First-principles data

Formula, Case, Functional, Remark, Result
MoCl₅* → MoCl₄* + Cl* on Mo(321) precovered with 10.8 H/nm², 1.11 nm² of surface per periodic cell, harmonic transition-state theory on r2SCAN+rVV10//rev-vdW-DF2, "the same calculation in rev-vdW-DF2 missed its lab check on clean surfaces' barriers; the saddle has no imaginary mode on a rigid slab; the layer rearranges into a higher form than its reference, and a lower one may exist; any barrier to entering the layer is left out; may be too fast, as any rise to the separated fragments isn't counted; further bonds break past the saddle", "log10 of the reactive sticking coefficient at 300 °C, neglecting site blocking by the layer 0.0"
reaction Ru(CH2CHCHCH2)(PhEt)* → Ru(PhEt)* + CH2CHCHCH2* on Ru(0001) precovered with 7.5 NH per nm², "1.59 nm² cell, PhEt: ethylbenzene", harmonic transition-state theory on rev-vdW-DF2, "this method missed its lab check on clean surfaces' barriers; the layer has a lower arrangement that the search missed; the barrier may be far too high, as the path may not begin at the reactant's lowest pose; a lower path may have been missed; only an estimate, as no saddle converged; may be too fast, as any rise to the separated fragments isn't counted", "log10 of the reactive sticking coefficient at 300 °C, neglecting site blocking by the layer -4.9"
scission of surface-bound RhCl(CO)₂ into surface-bound RhCl(CO) and CO on Rh(211) predosed with Si to 3.7 atoms/nm², 1.07 nm² of surface per periodic cell, harmonic transition-state theory on RPBE//rev-vdW-DF2, "may be too fast, as any rise to the separated fragments isn't counted", log10 of the reactive sticking probability at 300 °C 0.0
dissociation of adsorbed H₂O₂ into 2 adsorbed OH on Ir(111) at an O precoverage of 9.7 nm⁻², 1.03 nm² of surface per periodic cell, harmonic transition-state theory on r2SCAN+rVV10//rev-vdW-DF2, "the same calculation in rev-vdW-DF2 missed its lab check on clean surfaces' barriers; a structure isn't fully relaxed; the layer rearranges into a higher form than its reference, and a lower one may exist; the search may have missed a lower arrangement of the layer; any barrier to entering the layer is left out", "log10 of the reactive sticking coefficient at 300 °C, neglecting site blocking by the layer -0.6"